Simulation summary

| compound | space group | method | result |
|---|---|---|---|
| Ba3PbS4 | Pm-3m | MACE-MPA-0 (machine-learned potential) | K_0 43 GPa |
| trigonal HfN₃TaZr | P3m1 | PET-MAD-S 1.6 (machine-learned potential) | volume 11.5 Å3/atom |
| vacancy-ordered double perovskite Br₆PtRb₂ | - | MACE-MPA-0 (machine-learned potential) | v_L (polycrystal) 2.156 km/s; isotropic aggregate V_S 1.206 km/s; elastic Debye temperature θ_D 121.3 K |
| trigonal HfN₂W | P3m1 | PET-OMat-S (machine-learned potential) | Voigt–Reuss–Hill shear modulus 25.14 GPa; Young's modulus (Voigt–Reuss–Hill average) 72.45 GPa; c11 221.2 GPa; c12 162.2 GPa; c13 197.9 GPa; c33 400.1 GPa |